Hf₅N₅SO (space group Cm)
functional: LDA
remark: doubtful: it includes the strain energy of another functional's geometry
formation energy: -2.17 eV per atom

MoSeTe, neutral Te-on-Se antisite (site 1 of 2) in a sheet, 36-atom cell
functional: HSE06@PBE
remark: doubtful
computed widest gap near the Fermi level: 0.466 eV
computed gap between filled and empty levels: 0.466 eV

Sb4S3Te3, neutral Te vacancy (site 2 of 3) in a sheet, 20-atom cell, from the pure elements
functional: PBE
formation energy: 1.25 eV

(0001) alpha-quartz silicon(IV) oxide surface (space group P3₁21), 7.3 Å slab
functional: PBEsol
ionization potential: 8.51 eV
experimental value: SiO2 (amorphous): ionisation energy 9.4 eV

(112̄0) ordered Sc₀.₅Al₀.₅N surface (space group R3̄m), 6.1 Å slab
functional: PBEsol
mean distance to the nearest neighbour: 1.937 Å
distance between the film's outermost nuclei: 4.670 Å
shortest distance between two atoms: 1.889 Å

ordered Ba₀.₅Sr₀.₅ (space group Pm3̄m)
functional: r2SCAN
volume: 60.7 Å³ per atom

Ge (space group P63/mmc), (10-10) surface, 10.3 Å film
functional: vdW-DF2
computed band gap: 0.00 eV

open-framework elemental silicon (Si24), (001) slab, 6.4 Å film with H-terminated surfaces
functional: PBE0@PBE
computed band gap: 2.02 eV
experimental value: bulk Si (Si24, Cmcm): band gap 1.35 eV (quasi-direct)

Ti₂Ta₂PN₃ (space group I4/mmm)
functional: r²SCAN+rVV10
remark: doubtful: it includes the strain energy of another functional's geometry
energy of mixing from TaTiN2 and TaTiP2 in the P4/mmm structure: 286.2 meV/atom

(112̄0) Ga₂NP surface (space group P3m1), 7.0 Å slab
functional: PBEsol
computed band gap: 1.09 eV

4H-carborundum, substitutional aluminum on the silicon site (AlSi) (site 2 of 2), 1 of 16 replaced
functional: PET-OMat-S (machine-learned potential)
substitution energy: 1.44 eV

TiZrCSe (space group R3m)
functional: RPBE
density of states within about 0.4 eV of the Fermi level: 0.376 states/eV per atom

(001) InTa₄Te₄Se₄ surface (space group F4̄3m), 5.5 Å slab
functional: r2SCAN
work function: 4.67 eV

GaAlAs2 (space group C222), neutral Cu interstitial, 24-atom cell, from the pure elements
functional: LDA
remark: doubtful: it includes the strain energy of another functional's geometry
formation energy: 1.47 eV

(010) ordered Cs₀.₅Rb₀.₅CuO₂ surface (space group Amm2), 5.1 Å slab
functional: PBEsol
surface energy: 0.15 J/m²

TaNbO5 (space group Cm), (010) surface, 7.7 Å film
functional: AM05
remark: doubtful: it includes the strain energy of another functional's geometry
surface energy: 0.66 J/m²